calcium nitride (R-3c, rhombohedral) by WC (remark: doubtful: it includes the strain energy of another functional's geometry) -> formation energy -0.86 eV/atom; vs observed: Ca3N2 (Ia-3): formation enthalpy -105 kcal/mol (298 K)
ordered Zn0.2Hg0.8Se0.4Te0.6 (C2/m, monoclinic) by DFT-r2SCAN (remark: doubtful: it includes the strain energy of another functional's geometry) -> formation energy -0.11 eV/atom
IrAsF6 (R-3) by mBEEF -> formation energy -1.69 eV/atom
ZnRhF6 (P-3) by optPBE-vdW (remark: doubtful: it includes the strain energy of another functional's geometry) -> formation energy -1.83 eV/atom